First-principles data

NbW2CN2 (P-6m2) by PBE -> mean density of states in a window of roughly ±0.2 eV centred on E_F 0.297 states/eV per atom